rev-vdW-DF2 run on Ge2PbC3 [P3m1, #156] finished: density of states within about 0.2 eV of the Fermi level = 0.181 states/eV per atom
PBE0@PBE run on Ge2AsP, 2D sheet finished: electron affinity = 3.33 eV
Stillinger-Weber (force field) run on Cd2Hg2SeTe3 [P3m1, #156] (remark: without LO-TO splitting) finished: highest zone-center phonon frequency = 204 cm-1
r²SCAN run on LaPd2In [P63/mmc], (10-10) surface, 8.0 Å film (remark: doubtful: it includes the strain energy of another functional's geometry) finished: surface energy = 1.31 J/m2
r²SCAN+rVV10 run on Cd3S2Se [P3m1], neutral Cd interstitial, 36-atom cell, from the pure elements (remark: doubtful: it includes the strain energy of another functional's geometry) finished: formation energy = 1.82 eV
r²SCAN+D3(BJ) run on NbMoReS6 [Cm, #8], 2D sheet, 1 layer thick finished: mean distance to the nearest neighbour = 2.399 Å, height between the outermost atoms = 3.175 Å, lattice constant a = 3.192 Å, lattice constant b = 16.58 Å
PBE run on KNaAg2Se2 [Cm] finished: mean electron effective mass = 0.20 m_e
RPBE run on NaInSe2 [R-3m, #166], phosphorus at the selenium position (P_Se), sublattice concentration 1/14 finished: calculated widest gap near the Fermi level = 1.121 eV, calculated gap between filled and empty levels = 0.000 eV